Simulation summary

Within r2SCAN+rVV10, the band of the bend of CH bonded to two O (mixed with the O-C stretch of CH bonded to two O; the higher in wavenumber of 2 such; one mode per cell) at the reacting site after the step O-HfCl3* + HCOOH → O-HfCl2(O2CH)* + HCl (earlier: HfCl4 binds at O-H and loses Cl as HCl) on (101) surface of α-cristobalite SiO2 with 4.9 Q³ silanols/nm² (slab model with a cell area of 1.6 nm²) (remark: the product may have lower forms) is found to have a band composition (share of the assigned motion) of 57 %.
The band of the Si-C stretch of CH3 bonded to Si (mixed with the wag of SiH2 bonded to C and Ge; one mode per cell) at the reacting site after the step SiH3CH3(g) → SiH2CH3* + H* (at the two atoms of one dimer (bare Ge and bare Ge)) on Si(001)-2×1 with all other surface sites capped by H (slab model with a cell area of 2.4 nm²) was studied in r2SCAN+rVV10 (remark: the product may have lower forms), where its band composition (share of the assigned motion) equals 73 %.
The band of the symmetric Al-Mo stretch of Mo bonded to four Al, two Cl and O (mixed with the motion of the slab's own bonds; Mo-Cl stretch of Cl bonded to Mo; one mode per cell) at the reacting site after the step MoO2Cl2 → MoOCl2* + O* on Al(111) with no preadsorbed species (slab model with a cell area of 1.1 nm²) was studied in r2SCAN+rVV10 (remark: the product may have lower forms; less sure, as it couples to atoms that were held), where its band composition (share of the assigned motion) equals 47 %.